Computed values

β-Ga<sub>2</sub>O<sub>3</sub>:Mo (C2/m) with [Mo] = 3.2×10²¹ cm⁻³ (8.33% of the Ga sites), neutral impurity under periodic boundary conditions, site surrounded by 6 O, cell held at the undoped r2SCAN lattice, without spin-orbit coupling by TASK on r²SCAN geometries (remark: not checked against measurements) => calculated mean energy of the majority-spin Mo d level in the gap (above the valence band edge) 2.80 eV, calculated bottom of the majority-spin Mo d level in the gap (above the valence band edge) 2.42 eV, calculated top of the majority-spin Mo d level in the gap (above the valence band edge) 3.01 eV, filling of the majority-spin Mo d level in the gap 100 %, share on Mo of the majority-spin Mo d level in the gap 80 %